Computed values

crystal & symmetry & system & functional & result \\
\hline
Cu₂Al₃ & P3̄m1, #164 & (101̄0) face, 14.4 Å slab & DFT (PBE) & avg. NN distance rNN 2.475 angstrom; z_max − z_min of the slab's atomic positions 13.35 angstrom; minimum distance between any two atoms 2.456 angstrom \\
Si₂GeN₄ & P2₁/m, #11 & (010) face, 7.4 Å slab & DFT-LDA & avg. NN distance rNN 1.699 angstrom; z_max − z_min of the slab's atomic positions 6.473 angstrom; minimum distance between any two atoms 1.603 angstrom \\
ZrSiC₂ & P6₃mc, #186 & (101̄0) face, 5.7 Å slab & DFT (PBEsol) & avg. NN distance rNN 1.901 angstrom; z_max − z_min of the slab's atomic positions 5.285 angstrom; minimum distance between any two atoms 1.800 angstrom \\
W₂MoGeSi₅ & Cm, #8 & (010) face, 6.8 Å slab & DFT (PBEsol) & avg. NN distance rNN 2.544 angstrom; z_max − z_min of the slab's atomic positions 4.963 angstrom; minimum distance between any two atoms 2.497 angstrom \\
In₅GaP₆ & P31m, #157 & (101̄0) face, 18.7 Å slab & DFT (PBE) & avg. NN distance rNN 2.491 angstrom; z_max − z_min of the slab's atomic positions 17.17 angstrom; minimum distance between any two atoms 2.388 angstrom \\
Ni₂GeSi & P2₁, #4 & (100) face, 14.0 Å slab & DFT (PBE) & avg. NN distance rNN 2.360 angstrom; z_max − z_min of the slab's atomic positions 12.83 angstrom; minimum distance between any two atoms 2.265 angstrom \\
ScAlO₃ & R3c, #161 & (112̄0) face, 5.1 Å slab & DFT (PBEsol) & avg. NN distance rNN 1.877 angstrom; z_max − z_min of the slab's atomic positions 4.151 angstrom; minimum distance between any two atoms 1.784 angstrom \\
Ga₃PAsSb & Imm2, #44 & (100) face, 4.1 Å slab & DFT (PBE) & avg. NN distance rNN 2.412 angstrom; z_max − z_min of the slab's atomic positions 4.249 angstrom; minimum distance between any two atoms 2.302 angstrom \\
Pt₂GeSi & Pmn2₁, #31 & (100) face, 5.5 Å slab & DFT (PBE) & avg. NN distance rNN 2.426 angstrom; z_max − z_min of the slab's atomic positions 3.857 angstrom; minimum distance between any two atoms 2.385 angstrom \\
InGaN2 & P3m1 & (11-20) surface, 5.0 Å film & DFT (PBEsol) & avg. NN distance rNN 1.939 angstrom; z_max − z_min of the slab's atomic positions 3.605 angstrom; minimum distance between any two atoms 1.848 angstrom \\
Ni₂Si & Pnma, #62 & (100) face, 9.8 Å slab & DFT (PBEsol) & avg. NN distance rNN 2.289 angstrom; z_max − z_min of the slab's atomic positions 9.005 angstrom; minimum distance between any two atoms 2.251 angstrom \\
Hf3TiSe8 & C2/m & sheet, 1 layer & PBE+D3(BJ) & avg. NN distance rNN 2.626 angstrom; geometric thickness (center to center of the outermost atoms) 3.230 angstrom; a 3.681 angstrom; cell length b 12.73 angstrom \\
W₂S₃Se & C2/m, #12 & sheet, 2-layer & PBE+D3(BJ) & avg. NN distance rNN 2.429 angstrom; geometric thickness (center to center of the outermost atoms) 9.500 angstrom; avg. interlayer spacing 6.289 angstrom \\
SrPbCuO₃ & Imm2, #44 & (100) face, 7.0 Å slab & DFT (PBEsol) & avg. NN distance rNN 2.060 angstrom; z_max − z_min of the slab's atomic positions 5.770 angstrom; minimum distance between any two atoms 1.912 angstrom \\
InAl₂P₃ & Cmc2₁, #36 & (100) face, 6.0 Å slab & DFT (PBE) & avg. NN distance rNN 2.374 angstrom; z_max − z_min of the slab's atomic positions 4.556 angstrom; minimum distance between any two atoms 2.315 angstrom \\
MgZn₃S₃Se & Cm, #8 & (010) face, 9.7 Å slab & DFT (PBEsol) & avg. NN distance rNN 2.317 angstrom; z_max − z_min of the slab's atomic positions 8.374 angstrom; minimum distance between any two atoms 2.229 angstrom \\
cubic CoGe & - & (001) face, 4.6 Å slab & DFT (PBEsol) & avg. NN distance rNN 2.321 angstrom; z_max − z_min of the slab's atomic positions 3.013 angstrom; minimum distance between any two atoms 2.290 angstrom \\
Fe₃Ni₂ & C2/m, #12 & (110) face, 11.3 Å slab & DFT (PBEsol) & avg. NN distance rNN 2.387 angstrom; z_max − z_min of the slab's atomic positions 9.597 angstrom; minimum distance between any two atoms 2.360 angstrom \\
ilmenite-type NaNbO3 & R-3 & (10-11) surface, 4.5 Å film & DFT (PBE) & avg. NN distance rNN 1.939 angstrom; z_max − z_min of the slab's atomic positions 3.892 angstrom; minimum distance between any two atoms 1.777 angstrom \\
Rb₂S & Pnma, #62 & (010) face, 10.1 Å slab & DFT (PBEsol) & avg. NN distance rNN 3.157 angstrom; z_max − z_min of the slab's atomic positions 8.460 angstrom; minimum distance between any two atoms 3.125 angstrom \\
Sn₃SeTe₂ & C2/m, #12 & (010) face, 6.6 Å slab & DFT (r2SCAN) & avg. NN distance rNN 2.977 angstrom; z_max − z_min of the slab's atomic positions 4.348 angstrom; minimum distance between any two atoms 2.797 angstrom \\
hexagonal CsCdBr₃ & - & (101̄0) face, 13.2 Å slab & DFT (r2SCAN) & avg. NN distance rNN 2.975 angstrom; z_max − z_min of the slab's atomic positions 11.18 angstrom; minimum distance between any two atoms 2.762 angstrom \\
HfTiSi₂ & Pmc2₁, #26 & (010) face, 5.1 Å slab & DFT (PBEsol) & avg. NN distance rNN 2.499 angstrom; z_max − z_min of the slab's atomic positions 4.251 angstrom; minimum distance between any two atoms 2.380 angstrom \\
SiO₂ & I4₁/amd, #141 & (100) face, 3.5 Å slab & DFT (PBE) & avg. NN distance rNN 1.693 angstrom; z_max − z_min of the slab's atomic positions 2.260 angstrom; minimum distance between any two atoms 1.675 angstrom \\